Calculated properties

| formula | symmetry | system | experiment | method | remark | calculated energy gap [eV] |
|---|---|---|---|---|---|---|
| Au1 Cl1 Li2 | Fm-3m | - | - | EV93 | - | 1.16 |
| Hf2 S1 Se2 Te1 | Pm | - | - | HSE06+D3(BJ) | - | 0.21 |
| barium magnesium tungstate (Ba2MgWO6) | Fm-3m | on the lattice of Ba2CdWO6 | - | HSE06 | - | 4.23 |
| Cd1 S3 Se1 Zn3 | R3m | - | - | HSE06 | - | 2.34 |
| Ag1 Al1 F6 In1 Tl1 | F-43m | - | - | PBEsol | - | 2.79 |
| ZrSnPt3Se10 | P3m1 | at 1.5 GPa | - | OFR2 | - | 0.00 |
| Er3 In1 O1 | Pm-3m | - | - | HISS | - | 0.00 |
| HfSnS4 | P3m1 | +1.5% uniaxial strain along [1-100] | - | mTASK | - | 2.24 |
| Pt1 S6 Se2 Sn3 | P3m1 | - | - | r2SCAN0+SOC | - | 1.76 |
| CsCl-type IrAl | - | -0.75% uniaxial strain along [001] | - | r2SCAN | - | 0.00 |
| tungsten trisulfide (WS3) | P4/ncc | - | - | r2SCAN+D3(BJ) | - | 1.09 |
| 8H-silicon carbide | - | -1.5% uniaxial strain along [0001] | unstrained SiC (8H, P63mc): band gap 2.86 eV (indirect, exciton gap) | DD-r2SCANH | - | 2.89 |
| R-niobium pentoxide | C2/m | -3% uniaxial strain along [001], other dimensions held | unstrained Nb2O5 (amorphous): band gap 3.4 eV | HSE06 | - | 3.55 |
| Sc6SnSi2Te3 | C2/m | - | - | PBEsol | doubtful: it relaxed to a cell whose proportions differ from the given one's by over 8% | 0.00 |
| As1 K1 Li6 O6 | R-3m | - | - | HSE03 | - | 4.55 |
| Sr3N2 | R-3c | - | - | CAM-B3LYP | - | 3.75 |